* WMoS₂Te₂ (P3m1), neutral vacant Mo site (Va_Mo) (next to 3 S and 3 Te), 36-atom supercell, referenced to the pure elements: SevenNet-0 (machine-learned potential) (remark: doubtful: it includes the strain energy of another functional's geometry) formation energy 2.4 eV